| compound | symmetry | theory | volume [Å³ per atom] |
|---|---|---|---|
| ordered In0.5Ga0.5P0.75Sb0.25 | R3m | DFT-r2SCAN | 25 |
| SrCa2Te3 | Immm | MACE-MPA-0 (machine-learned potential) | 35 |